Simulation summary

Task: estimate the r2SCAN result for Ni7GaAs2Te2 (I4/mmm).
Answer: average volume of nickel atoms by Bader partitioning 12.0 Å³, average volume of gallium atoms by Bader partitioning 11.5 Å³, average volume of arsenic atoms by Bader partitioning 19.7 Å³ and average volume of tellurium atoms by Bader partitioning 24.1 Å³

Task: estimate the r2SCAN+rVV10 result for SnBaSb (P4/nmm, tetragonal).
Answer: average volume of barium atoms by Bader partitioning 29.1 Å³, average volume of tin atoms by Bader partitioning 38.3 Å³ and average volume of antimony atoms by Bader partitioning 47.7 Å³

Q: What does r2SCAN+U give for RhNiF6 (Fm-3m, cubic)?
A: The average volume of nickel atoms by Bader partitioning is 8.5 Å³, the average volume of rhodium atoms by Bader partitioning is 10.5 Å³ and the average volume of fluorine atoms by Bader partitioning is 14.7 Å³.

Task: estimate the r2SCAN result for Ni2Sc2Ca (P4/mbm, tetragonal).
Answer: average volume of calcium atoms by Bader partitioning 15.4 Å³, average volume of scandium atoms by Bader partitioning 13.3 Å³ and average volume of nickel atoms by Bader partitioning 27.3 Å³